Computed values

Calculations on an O atom (neighbours Ga at 1.90 Å (which has 4 O), In at 2.10 Å (4 O), In at 2.11 Å (4 O); 2.5 Å from the defect) at an O vacancy holding one H (charge +1; as H on metal; the missing O was bonded to 2 In and 1 Ga; nearest metals Ga at 1.9 Å, In at 2.1 Å, In at 2.5 Å, Ga at 3.3 Å and In at 3.7 Å) in low-density amorphous InGaZnO$_{4}$ (4.75 g/cm³) with LAK ΔSCF on r²SCAN geometries (remark: not checked against measurements; a learned potential made the glass; without the cell's charged background, about 0.2 eV higher per unit of positive charge) yield a core-level O 1s binding-energy shift (relative to its element's mean in the defect-free film) of 0.56 eV.